Q: What does r²SCAN on HSE06 geometries give for a Zn–C defect pair (Zn_Al–C_N) in wurtzite aluminum nitride (charge -1, spin 1/2, about C3v symmetry, nucleus: N with 3 Al at 1.85 to 1.86 Å and 1 Zn at 2.00 Å, 3.3 Å from the atom with the most spin, mean of 3 alike) (remark: in a test radical the isotropic part was over 25% off the all-electron value)?
A: The isotropic ¹⁴N hyperfine coupling a is 5.69 MHz and the axial ¹⁴N hyperfine coupling b (A∥ = a + 2b) is 2.49 MHz.